Compound; Symmetry; Theory; Volume [Å3/atom]
HfCl2Br2; P2/c; BEEF-vdW; 34
NiAs-type barium monoxide; -; r2SCAN+rVV10; 20
NbCr3C4; Pm-3m; MACE-MPA-0 (machine-learned potential); 9
Ag2V3S6Se; P-62m; PBEsol; 16